At the rev-vdW-DF2//r²SCAN+rVV10 level, the reaction O-H* + SiH2(NEt2)2 → O-SiH2(NEt2)* + HNEt2 (first ligand exchange) on Si(100)-(2×1), with one OH and one H on each dimer, and every OH on the same side of the row (1.18 nm² cell) (remark: r2SCAN+rVV10 missed its lab check on barriers; crowded by its periodic images) shows a ΔE‡ (from the adsorbed state) of 0.26 eV, an ETS relative to separated reactants of -0.55 eV and a backward barrier from the adsorbed products of 0.73 eV. At the HSE06-D3(BJ)//r²SCAN+rVV10 level, the reaction O-H* + Ru(EtCp)2 → O-Ru(EtCp)* + EtCpH (Ru(EtCp)2 = bis(ethylcyclopentadienyl)ruthenium) at a full inhibitor layer of CF3COOH (bound by CF3COOH + OH* → C2O2F3* + H2O; 3.4 per nm²) on amorphous SiO2 with 4.1 OH per 100 Å² of surface (surface cell area 1.45 nm²) (remark: not checked against measurements; a higher saddle may lie on the way; crowded by its periodic images; from a constrained structure, not a true saddle; one patch of a glass that a learned potential made; the slab has a lower form) shows a barrier height measured from the adsorbed state of 4.05 eV.